wurtzite CdS (P63mc) with Cl on 1.39% of the S sites (2.8×10²⁰ cm⁻³), periodic array of neutral dopants, at the undoped r2SCAN+rVV10 lattice, no spin-orbit coupling by TASK on r2SCAN geometries (remark: the same calculation in HSE06 missed its lab check) => theoretical energy gap change due to doping, between the band edges of host character -0.031 eV
La at an Cu site in a-Cu50Zr50, site average by PBEsol on r2SCAN geometries (remark: not checked against measurements; a learned potential made the glass; some hops differ from the host atom's; only 1 site gave a value; sites were chosen for an easy hop of the host's atom) => solute–vacancy binding energy for an adjacent Cu vacancy (positive = attraction) -0.19 eV
gallium monoarsenide (GaAs), tin dopant on a gallium site neighboring a nitrogen dopant on an arsenic site, charge 0, spin 1/2, about C3v symmetry, nucleus: Sn with 1 N at 2.37 Å and 3 As at 2.67 to 2.68 Å, part of the defect, 2.37 Å from the atom with the most spin by HSE06 (remark: the isotropic part lacks core polarization) => tin-119 hyperfine tensor eigenvalue with the smallest absolute value -8514 MHz, intermediate-magnitude principal component of the tin-119 hyperfine interaction -8514 MHz, largest-magnitude ¹¹⁹Sn A-tensor principal component -8596 MHz
rutile tin(IV) oxide [No. 136], technetium dopant on a tin site, charge +2, spin 1/2, about D2h symmetry, nucleus: O with 3 Sn at 2.05 to 2.07 Å, 3.62 Å from the atom with the most spin, mean of 4 alike by HSE06 => ¹⁷O HFC principal value A_ii (lowest in magnitude) -0.44 MHz, ¹⁷O A-tensor eigenvalue of intermediate magnitude -0.79 MHz, principal component of A(¹⁷O) with the largest absolute value -1.83 MHz, core-polarization contribution to the ¹⁷O isotropic hyperfine coupling constant 0.06 MHz
amorphous In-Ga oxide (In:Ga = 1:5), O atom (bonded to 1 In and 2 Ga at 1.88 to 2.14 Å), defect-free, quenched sample 7 by r²SCAN (remark: such values missed their lab check; a learned potential made the glass) => ¹⁷O C_Q 4.57 MHz, EFG tensor asymmetry 0.52
Sn substituted on the Cu site at the (211) twin boundary in CuAl2 (θ phase), number of solute atoms per unit GB area = 1.36 nm⁻² by r2SCAN + Landauer transport (remark: this method missed its lab check on pure metals' clean boundaries; may include another fault beside the boundary; a lower, rearranged form isn't counted; may not be converged) => RA_doped − RA_clean 0.028 fΩ m², AR 0.942 fΩ m², average reflection probability R 47.3 %, G/A (Landauer) 0.5015 ×10¹⁵ S/m²
F-covered GaN(0001) having three F atoms for each four uppermost Ga, reaction GaBr2* + F* + SiBr4(g) → GaBr3* + SiFBr3(g) at a top Ga atom (originally bonded to 3 N and 3 F), simulation cell with a 1.40 nm² cross-section parallel to the surface by HSE06-D3(BJ)//r2SCAN+rVV10 (remark: not checked against measurements; a state may be metastable; the polar slab has an unscreened field) => reaction energy of ligand uptake -1.17 eV
a-In–Ga–Zn–O with cation ratio In:Ga:Zn = 1:1:2, O atom (neighbours Ga at 1.90 Å (which has 4 O), Ga at 1.90 Å (4 O), Ga at 2.04 Å (4 O); 2.67 Å from the defect) at an O vacancy with one H 3.1 Å away (charge -1; as H on metal; the missing O was bonded to 2 Ga and 1 Zn; the metals nearest to the vacant site are In at 1.8 Å, Zn at 2.1 Å, Ga at 2.7 Å, In at 3.0 Å and Ga at 3.1 Å) by HSE06 on r2SCAN geometries (remark: such values missed their lab check; a learned potential made the glass; it may ionize in a larger cell; metals trap two of the electrons, and in HSE06 such forms are almost never as stable as charge +1) => ¹⁷O C_Q 5.60 MHz, EFG tensor asymmetry 0.42
the reaction Ta(CH3)3(NH)Cl2* + H* → Ta(CH3)2(NH)Cl2* + CH4* on N-terminated ε-TaN(10-11) by RPBE//rev-vdW-DF2 (remark: this method puts whole depositions too far uphill) => reaction energy for separately adsorbed reactants and products -1.19 eV
gaseous S(NEtMe)2, name: bis(ethylmethylamido)sulfur by ωB97M-V//ωB97X-D3(BJ) (remark: the ion is at best metastable) => S(3p) character of the attached electron's orbital after anion fragmentation 67 %, N(2p) character of the attached electron's orbital after anion fragmentation 22 %, excess-electron orbital RMS radius, dissociated anion 1.8 Å
bare Cu(100), O atom (bonded to C, and to Cu of the surface; accepting an H bond from O) of intact adsorbed hexafluoroacetylacetone (enol), coverage 0.99 per nm² by PBEsol ΔSCF on r2SCAN+rVV10 geometries (remark: its lab check passed, but had no case like this) => O 1s core-level binding energy relative to E_F (calibrated against one experimental peak) 530.84 eV
the reaction HCOOH* → HCO* + OH* on Ru(10-15) precovered with 8.9 O per nm², 1.35 nm² cell by RPBE//rev-vdW-DF2 (remark: the barrier may be too high, as the path starts above the reactants' lowest state; the layer rearranges into a higher form than its reference, and a lower one may exist; the search may have missed a lower arrangement of the layer) => barrier height from the adsorbed reactant to the transition state 1.59 eV, E_TS(covered) − E_TS(clean), both relative to the gas phase 1.44 eV
H3PO4-induced splitting of ZrF3-OZr(OH)3 (ZrO2 model cluster) at its Zr–O bond under aqueous conditions, explicit solvation by 3 further H2O, 1 mol dm⁻³ etchant, mechanism in which the metal first coordinates the new ligand by LC-ωPBE-D3(BJ)/SMD//B3LYP-D4 (remark: this method missed its lab check; includes the metal's uptake of water; the metal may hold too few waters; forms with a further bridge, which can be much lower, were left out) => Gibbs free energy of the first transition state (Zr-O bond formation) relative to the separated reactants at 25 °C -86.0 kJ/mol, relative Gibbs energy of TS2 (hydrogen transfer, 25 °C, separated reactants as zero) -112.5 kJ/mol, ΔG(TS3, Zr–O formation) vs. separated reactants at 25 °C -111.3 kJ/mol
interstitial B at the (112)[1-10] symmetric tilt grain boundary in C11b MoSi2, number of solute atoms per unit GB area = 1.22 nm⁻² by r²SCAN (remark: not checked against measurements) => most-stable-site segregation energy, bulk MoSi2 same-site reference, negative when bound -1.34 eV
otherwise clean adatom-reconstructed Si(111)-2×2 surface, reaction I* + H* → HI(g) (recombinative desorption) at an adatom and the nearest rest atom (Ge-I and Ge-H), cell cross-section 1.54 nm² parallel to the surface by RPBE//r2SCAN+rVV10 (remark: r2SCAN+rVV10 missed its lab check on barriers; no saddle was found) => barrier height 1.44 eV
a-In–Ga–Zn–O with cation ratio In:Ga:Zn = 1:3:6, O atom (bonded to 4 Zn; 2.59 Å from the defect) at an O vacancy holding one H (charge -1; as H on metal; the missing O was bonded to 1 In, 1 Ga and 2 Zn; nearest metals Zn at 1.9 Å, Zn at 2.0 Å, Ga at 2.0 Å, In at 2.2 Å and Zn at 2.8 Å) by HSE06 on r2SCAN geometries (remark: such values missed their lab check; a learned potential made the glass; it may ionize in a larger cell; metals trap two of the electrons, and in HSE06 such forms are almost never as stable as charge +1; the sign means little, as η is near 1) => ¹⁷O C_Q 1.61 MHz
Mo(110) (clean surface), surface Mo atom (bonded to 10 Mo, and to 2 C of the adsorbate; level with the adsorbate-free surface's top heavy atom) beside intact adsorbed CoCp2, surface coverage 0.89 nm⁻² by r2SCAN+rVV10 (remark: partly dissociated, with a bond stretched by over 18%) => length of the shortest molybdenum–molybdenum bond 2.64 Å, largest bonded Mo–Mo distance 3.23 Å, smallest r(Mo–C) to the adsorbed species 2.24 Å, maximum Mo–C bond distance to the adsorbate 2.53 Å
Si–N bond-breaking reaction between OH⁻ and a cluster mimicking silicon nitride (Si(NH2)2(OH)-NHSiH3) under aqueous conditions, 2 additional explicit water molecules, 1 M etchant, associative pathway, not the lowest path found by LC-ωPBE-D3(BJ)/SMD//B3LYP-D4 (remark: this method missed its lab check; ωB97M-V's Si-N barriers are far below those from measured etch rates) => free energy of activation ΔG_act (25 °C, max. rise from reactants or any prior minimum) 65.4 kJ/mol
Co(CH2CHCH2)(CO)3* → Co(CH2CHCH2)(CO)2* + CO* on Co(0001) by optB88-vdW//rev-vdW-DF2 (remark: the same calculation in rev-vdW-DF2 missed its lab check; it probably has a faster way to split; the saddle is mainly another motion than the bond's breaking) => transition-state energy referenced to the vapour-phase reactant -2.33 eV
a-In–Ga–Zn–O with cation ratio In:Ga:Zn = 2:3:1, In atom (bonded to 5 O; 3.56 Å from the defect) at interstitial H (charge -1; as H on metal; nearest metals In at 1.8 Å, In at 2.1 Å, Ga at 2.7 Å, Ga at 2.8 Å and In at 3.2 Å) by r²SCAN (remark: not checked against measurements; a learned potential made the glass; the structure isn't a minimum in HSE06; usually not the lowest form at this charge; includes a lasting rearrangement of the glass; without the cell's charged background, about 0.2 eV higher per unit of positive charge; with the core hole its sign may differ) => initial-state ΔBE(In 1s) vs. the In mean in the defect-free film 0.26 eV, change in the atom's initial-state In 1s binding energy on introducing the defect 0.13 eV
wurtzite AlN [P63mc], Be on Al's site next to Ti on Al's site, charge -1, spin 1/2, about Cs symmetry, nucleus: Al with 4 N at 1.88 to 1.90 Å, 2.94 Å from the atom with the most spin, mean of 2 alike by DD-PBE0 on HSE06 geometries (remark: the isotropic part lacks core polarization) => ²⁷Al Fermi contact coupling A_iso 14.1 MHz, axial part b of the aluminum-27 hyperfine interaction (A∥ = A_iso + 2b) 0.61 MHz
gaseous Ga(NHMe), name: (methylamido)gallium by binary-encounter-Bethe (BEB) theory on G0W0 levels//ωB97X-D3(BJ) (remark: this method missed its lab check) => maximum total electron ionization cross section σ_max 9.37 Å²
Si2Cl6* dissociation to 2 SiCl3* on CoSi2(111) (Si-terminated) with a preadsorbed CH2CHCH2 coverage of 5.4 nm⁻², 1.12 nm² of surface per periodic cell by RPBE//rev-vdW-DF2 (remark: the surface itself rearranges; no saddle, and the path may rise further) => top of the proposed energy profile, with the gas-phase reactant as the zero of energy 2.98 eV
gas-phase oxidative addition of CH4 at Rh(hfac)(CO) to form RhH(hfac)(CH3)(CO), hfac: hexafluoroacetylacetonate by PW6B95-D3(BJ)//ωB97X-D3(BJ) (remark: the same calculation in ωB97M-V missed its lab check on activation energies) => 298 K enthalpy of the transition structure for elementary step 2 of 2 on the singlet PES relative to infinitely separated reactants -18.1 kJ/mol